DFT results

| Formula | Functional | Remark | E(step foot) − E(terrace) [eV] |
|---|---|---|---|
| a single Ru adatom at a close-packed step of Ni(100) | r2SCAN+rVV10 | the adatom is metastable, as it's lower once it enters or rearranges the surface | -0.377 |
| adsorbed In monomer at a type-B step (triangular microfacet) on Pt(111) | r2SCAN+rVV10 | the slab's magnetism may be an artefact | -0.624 |